Simulation summary

HSE06 gives a C_N center in ZrHfN (P3m1, no. 156) (1 of 9 replaced) (remark: doubtful: it includes the strain energy of another functional's geometry) an energy of substitution of 1.71 eV.
HSE06 predicts that a La_Sr center in ordered Sr0.5Ca0.5Bi3 (P4/mmm, no. 123) (1 of 4 replaced) (remark: doubtful) has an energy of substitution of -0.65 eV.